First-principles data

Within r2SCAN, a nanosheet of Se3TeW2 (+2.25% uniaxial strain in its plane, at right angles to a shortest lattice vector) (remark: doubtful) is found to have a VBM depth below vacuum of 5.42 eV.
A sheet of LiCuBr2 (+1% uniaxial strain in its plane, at right angles to a shortest lattice vector) was studied in PBE (remark: doubtful: the reference from which the result counts may be unsound), where its VBM depth below vacuum equals 5.46 eV.
Within HSE06@PBE, a nanosheet of In6SSe5 (+1.2% biaxial strain in its plane) (remark: doubtful) is found to have a VBM depth below vacuum of 6.46 eV.
Within PBE, a sheet of HfSn3Se6S2 (-1.5% biaxial strain in its plane) is found to have a VBM depth below vacuum of 5.79 eV.
Within r2SCAN, a nanosheet of O2Pt is found to have a VBM depth below vacuum of 7.33 eV.
A nanosheet of O3P2 was studied in PBE, where its VBM depth below vacuum equals 6.53 eV.
Within PBE, a sheet of GeTe is found to have a VBM depth below vacuum of 4.24 eV.
Within vdW-DF, a nanosheet of GeMg2SSe6 (remark: doubtful) is found to have a VBM depth below vacuum of 6.16 eV.
A sheet of PbO (on the lattice of SnO) was studied in LDA (remark: doubtful: it relaxed to a cell whose proportions differ from the given one's by over 8%), where its VBM depth below vacuum equals 5.28 eV.
A nanosheet of CdI2 was studied in r²SCAN+D3(BJ), where its VBM depth below vacuum equals 6.65 eV.
A nanosheet of PtS3SeSn was studied in LDA (remark: doubtful), where its VBM depth below vacuum equals 6.28 eV.
A nanosheet of AuBr2CuO4 was studied in PBE, where its VBM depth below vacuum equals 6.54 eV.
A sheet of MgY2H8 was studied in PBEsol, where its VBM depth below vacuum equals 6.71 eV.
Within PBE, a sheet of WMoTe4 is found to have a VBM depth below vacuum of 4.80 eV.
A nanosheet of AsBrW (+1% biaxial strain in its plane) was studied in HSE06@PBE (remark: doubtful), where its VBM depth below vacuum equals 6.04 eV.
Within rSCAN, a nanosheet of Br4CdHg is found to have a VBM depth below vacuum of 7.38 eV.
Within PBE, a nanosheet of Bi3SbTe6 (-1.2% uniaxial strain along a shortest lattice vector) is found to have a VBM depth below vacuum of 5.25 eV.
A nanosheet of I3Y (on the lattice of SbI3) was studied in HSE06, where its VBM depth below vacuum equals 7.28 eV.
Within WC, a nanosheet of S4Se2W3 (remark: doubtful) is found to have a VBM depth below vacuum of 5.29 eV.
Within PBEsol, a nanosheet of SSeZr is found to have a VBM depth below vacuum of 5.83 eV.
A nanosheet of BiSbTe3 was studied in PBE, where its VBM depth below vacuum equals 5.23 eV.
Within PBE0@PBE, a nanosheet of MoSe4W is found to have a VBM depth below vacuum of 5.78 eV.
Within HSE06@PBE, a nanosheet of As2S3 is found to have a VBM depth below vacuum of 6.30 eV.
Within PBE0@PBE, a sheet of SnPt2S2Te3Se (+2.4% uniaxial strain along a shortest lattice vector) (remark: doubtful) is found to have a VBM depth below vacuum of 6.06 eV.